Computed values

Crystal & Method & ΔE (ground state → triplet) [eV] \\
\hline
hexagonal boron nitride containing substitutional carbon at B(-1,0), B(1,1), N(0,0) and N(1,0), oxygen at N(0,-1) and beryllium at B(0,-1) under a strain of (−1%, −1%) & ΔSCF with r2SCAN & 2.02 \\